First-principles data

Calculations on MoNi3 (Pmmn) with r2SCAN meta-GGA yield an enthalpy of formation of -0.1 eV atom⁻¹.